* O at the Σ3 (111)[1-10] symmetric tilt grain boundary (coherent twin) in fcc Ir, substituting for Ir, 5.21 solute atoms per nm²: PBEsol + spin-orbit coupling + Landauer transport (remark: the same calculation in r2SCAN missed its lab check on pure metals' clean boundaries; may not be converged) specific resistance added to the clean boundary's 0.628 fΩ m², specific resistance 0.765 fΩ m², mean electron reflection probability 58.1 %, Landauer conductance per area 0.7595 ×10¹⁵ S/m²
* AlN(10-10) passivated with a single OH on every outermost Al and a single H on every outermost N, etch step *Al + *OH + HF(g) + H2O(g) → *Al-F + H2O(g) + H2O(g) (HF turning OH into H2O, with H2O as the proton's relay), lateral cell size: 0.93 nm²: r2SCAN+rVV10 (remark: the surface is metastable, as it has a lower form) Al-F distance in the product between the atoms that were meant to bond 3.38 Å
* trigonal tantalum heminitride (Ta2N) (P-3m1), isolated 0.47 nm thick (01-11) slab, 6-atomic-layer slab, both surfaces Ta-terminated, unrelaxed spacing of 0.18 Å to the subsurface N layer, T = 300 K, transport along [11-2-3]: PBEsol on rescaled r2SCAN geometries (remark: not checked against measurements; very sensitive to the Fermi level) ballistic conductance per width (Fermi level shifted by -0.2 eV) 2.39 G₀/nm, ballistic conductance per width (Fermi level shifted by -0.1 eV) 2.97 G₀/nm, ballistic conductance per width (Fermi level shifted by +0.1 eV) 6.26 G₀/nm, ballistic conductance per width (Fermi level shifted by +0.2 eV) 6.88 G₀/nm
* amorphous In-Zn-O with In:Zn = 1:2, O atom (neighbours Zn at 1.90 Å (which has 4 O), Zn at 1.91 Å (4 O), Zn at 1.92 Å (4 O); 2.16 Å from the defect) at an O vacancy (charge 0; the missing O was bonded to 2 In and 2 Zn; nearest metals Zn at 2.1 Å, Zn at 2.2 Å, In at 2.3 Å, In at 2.6 Å and Zn at 3.3 Å): r2SCAN (remark: not checked against measurements; a learned potential made the glass; with the core hole its sign may differ) initial-state O 1s binding-energy shift (relative to its element's mean in the defect-free film) -0.50 eV, initial-state O 1s binding-energy shift (relative to the same atom without the defect) -0.68 eV
* diamond-cubic Ge (Fd-3m), Sr on Ge's site, charge -2, Sr relaxed off the site, like an interstitial beside a vacancy: r2SCAN distance from Sr to Ge (the 3 nearest Ge among the neighbors of Sr and of its starting site) 2.94 Å, distance from Sr to Ge (the 4th nearest Ge among the neighbors of Sr and of its starting site) 2.99 Å
* transition state for anionic HF2⁻ cleavage of the Ge-Si bond in the SiGe model cluster GeH2(SiH3)-SiH3, in aqueous solution, 2 further explicit waters, etchant at 1 mol/L, direct path with no adduct; at this point: Ge-F forms, Ge-Si breaks and H transfer: B3LYP-D4/C-PCM Ge-Si distance (bond to the leaving group) 3.281 Å, magnitude of the imaginary frequency 376 cm-1, Ge-F distance (forming bond) 1.872 Å, angle between the forming bond and the bond to the leaving group 168 degrees
* one tin atom incorporated on the nickel sublattice of NiAl at 4.3 Å below the aluminum-terminated (100) face: rev-vdW-DF2 height of Sn above the clean surface's top atoms -4.10 Å, displacement of Sn from the lattice site 0.21 Å, distance from Sn to the nearest Ni 2.63 Å, distance from Sn to the nearest Al 2.72 Å, Bader charge of Sn -0.97 e, largest displacement of a host atom 0.47 Å
* GaAs (space group F-43m) doped with 3.4×10²⁰ cm⁻³ Hf occupying 1.56% of the Ga sublattice, periodic neutral impurities, r2SCAN lattice of the undoped host, spin-orbit coupling neglected: r2SCAN (remark: not checked against measurements; dopant states pin the Fermi level, so the carrier count is an estimate) energy of the conduction valley at L relative to the band edge (undoped host) 0.410 eV, change on doping in the energy of the conduction valley at L relative to the band edge -0.014 eV
* I-modified H-Si(111) (originally one H on each top Si, 7.8 I/nm² in place of H), recoil ejection of SiI from the surface, 29.07 eV center-of-mass recoil of SiI along the outward normal, with its Si atom 2.45 Å below the highest atom and 3 Si-Si bonds to the substrate, cell area 1.15 nm², T = 0 K, one trajectory: r2SCAN molecular dynamics gain in potential energy (at 8.79 fs) 0.77 eV, gain in potential energy (at 17.8 fs) 2.31 eV, gain in potential energy (at 26.89 fs) 3.54 eV, gain in potential energy (at 36.05 fs) 4.38 eV, gain in potential energy (at 45.33 fs) 5.04 eV, gain in potential energy (at 54.75 fs) 5.75 eV
* outward diffusion of H at the Pt(111) surface, the most weakly bound atom of an adsorbed layer of 10.6 H atoms/nm² (5 per cell), with the others left on the surface, from its most stable site 2.15 to 4.3 Å deep to that up to 2.15 Å deep, no tunneling: BEEF-vdW + harmonic transition-state theory on rescaled rev-vdW-DF2 geometries and vibrations (remark: not checked against measurements) log10 of the rate constant in s⁻¹ (200 °C) 12.4, log10 of the rate constant in s⁻¹ (300 °C) 12.5, log10 of the rate constant in s⁻¹ (400 °C) 12.6
* HF2⁻ attack on a Ge(OH)3-OGe(OH)3 cluster representing GeO2 with Ge–O bond rupture in aqueous medium, 2 additional explicit water molecules, 1 M etchant, associative mechanism: ωB97M-V/SMD//B3LYP-D4 (remark: this method missed its lab check) Gibbs energy of the reactant complex relative to the separated reactants (25 °C) -2.7 kJ/mol, Gibbs energy of the first transition state relative to the separated reactants (Ge-F forms and H transfer, 25 °C) 6.0 kJ/mol, Gibbs energy of the intermediate relative to the separated reactants (adduct, 25 °C) -0.1 kJ/mol, Gibbs energy of the second transition state relative to the separated reactants (Ge-O breaks and H transfer, 25 °C) 10.6 kJ/mol, Gibbs energy of the product complex relative to the separated reactants (25 °C) -24.7 kJ/mol
* amorphous In-Zn-O with In:Zn = 1:3, O atom (bonded to 1 In and 3 Zn; 3.64 Å from the defect) at an O vacancy (charge +2; the missing O was bonded to 1 In and 3 Zn; nearest metals Zn at 2.2 Å, Zn at 2.4 Å, Zn at 2.4 Å, In at 2.6 Å and Zn at 3.1 Å): r2SCAN (remark: not checked against measurements; a learned potential made the glass; without the cell's charged background, about 0.2 eV higher per unit of positive charge; with the core hole its sign may differ) initial-state O 1s binding-energy shift (relative to its element's mean in the defect-free film) -0.18 eV, initial-state O 1s binding-energy shift (relative to the same atom without the defect) -0.15 eV
* low quartz (silicon(IV) oxide), Ga–P defect pair (GaSi–PSi), charge +1, spin 1/2, about C1 symmetry, nucleus: P with 4 O at 1.50 to 1.54 Å, part of the defect, 4.32 Å from the atom with the most spin: r2SCAN on HSE06 geometries (remark: HSE06, which gave the structure, may spread the hole too far) net spin on the atom (in its Voronoi cell) 0.000 electrons
* rutile tin(IV) oxide (P4_2/mnm), In atom occupying a Sn lattice site (InSn), charge 0, spin 1/2, about Cs symmetry, nucleus: Sn with 6 O at 2.06 to 2.08 Å, 4.78 Å from the atom with the most spin, mean of 2 alike: PBEsol on HSE06 geometries (remark: the isotropic part lacks core polarization) isotropic ¹¹⁹Sn hyperfine coupling a 24.9 MHz, axial ¹¹⁹Sn hyperfine coupling b (A∥ = a + 2b) -0.17 MHz
* 4H-carborundum (P6_3mc), Ga–Ti defect pair (GaSi–TiSi), 4H polytype, charge 0, spin 1/2, on the hexagonal site of Si and the quasi-cubic site of Si, about Cs symmetry, nucleus: C with 3 Si at 1.85 to 1.88 Å and 1 Ga at 2.02 Å, with the most spin, mean of 2 alike: HSE06 (remark: probably depends on the cell's size) principal ¹³C hyperfine value (smallest in size) -2.93 MHz, principal ¹³C hyperfine value (middle in size) -3.21 MHz, principal ¹³C hyperfine value (largest in size) 51.9 MHz, core-polarization part of the isotropic ¹³C hyperfine coupling -21.3 MHz
* β-gallia, Cl–Li defect pair (ClO–LiGa), charge 0, spin 1/2, on the Ga site with 4 O at a mean 1.84 Å and the O site with 3 Ga at a mean 1.91 Å, about C1 symmetry, nucleus: Ga with 4 O at 1.83 to 1.86 Å, 3.22 Å from the atom with the most spin: r2SCAN on HSE06 geometries (remark: the sign means little, as η is near 1) quadrupole coupling eQVzz/h of ⁶⁹Ga 16.0 MHz